Calculated properties

Within r2SCAN + SOC, electrons in Ba2ZnTeO6 [Fm-3m] is found to have a Seebeck coefficient at 300 K (doping 1e+18 per cm³) of -311 μV/K, a Seebeck coefficient at 300 K (doping 1e+19 per cm³) of -134 μV/K and a Seebeck coefficient at 300 K (doping 1e+20 per cm³) of -36 μV/K.

Within r²SCAN, Zn3Ti2O7 [Cmc21] (remark: signs depend on the cell's orientation) is found to have a second-harmonic coefficient (d33) of -14.2 pm/V, a second-harmonic coefficient (d32) of -4.84 pm/V and a second-harmonic coefficient (d31) of -4.75 pm/V.

Ta4CN [C2/m] was studied in r²SCAN, where its mean phonon frequency (Ta) equals 153 cm-1, its mean phonon frequency (C) equals 642 cm-1 and its mean phonon frequency (N) equals 528 cm-1.

Within HSE06 + SOC, hole carriers in body-centered orthorhombic BeH2 is found to have a Seebeck coefficient at 600 K (doping 1e+18 per cm³) of 751 μV/K, a Seebeck coefficient at 600 K (doping 1e+19 per cm³) of 553 μV/K, a Seebeck coefficient at 600 K (doping 1e+20 per cm³) of 356 μV/K and a Seebeck coefficient at 600 K (doping 1e+21 per cm³) of 169 μV/K.